a shorted MIM capacitor with a wurtzite Al₀.₆₇Sc₀.₃₃N(0001) dielectric and Al(111) electrodes (8 cation planes thick, ordered alloy with zigzag chains of the rarer cation, fcc Al strained to fit the film, abrupt single-domain model, with 1/3 F added for each outermost cation at its top interface, polarized toward the top interface) was studied in r2SCAN+rVV10 (remark: not checked against measurements; an electrode reconstructed; an electrode reconstructed in the reference capacitor; includes any change in the interface's reconstruction), where its energy change from the stoichiometric interface (relative to F2 at 0 K, uncorrected) equals -4.45 eV per F added.

Within r2SCAN+rVV10, a short-circuited TiN(111)/Hf₀.₅Zr₀.₅O₂(001)/TiN(111) capacitor with a polar Pca2_1 film and Ti-terminated electrodes (single-domain ordered alloy with 8 cation layers, abrupt contacts to rock-salt TiN strained to the film's lattice, zero of polarization at cubic fluorite, polarized away from the top contact, where 1/2 F is added per outermost cation) (remark: not checked against measurements; the reference film became distorted at an interface; includes any change in the interface's reconstruction) is found to have an energy change from the stoichiometric interface (relative to F2 at 0 K, uncorrected) of -4.84 eV per F added.

Within LDA on r2SCAN+rVV10 geometries, an orthorhombic (Pca2_1) Hf₀.₅Zr₀.₅O₂(001) ferroelectric capacitor with Mo(110) electrodes at zero bias (t = 8 cation layers, ordered alloy, bcc Mo strained to film, monodomain, abrupt interfaces, P = 0 for cubic fluorite, +1/2 F per outermost cation at top interface, P up (toward top)) (remark: not checked against measurements; includes any change in the interface's reconstruction) is found to have an energy change from the stoichiometric interface (relative to F2 at 0 K, uncorrected) of -4.43 eV per F added.

an orthorhombic (Pca2_1) Hf₀.₅Zr₀.₅O₂(001) ferroelectric capacitor with W(110) electrodes at zero bias (t = 8 cation layers, ordered alloy, bcc W strained to film, monodomain, abrupt interfaces, P = 0 for cubic fluorite, +1/2 F per outermost cation at top interface, P up (toward top)) was studied in RPBE on r2SCAN+rVV10 geometries (remark: not checked against measurements; includes any change in the interface's reconstruction), where its energy change from the stoichiometric interface (relative to F2 at 0 K, uncorrected) equals -3.41 eV per F added.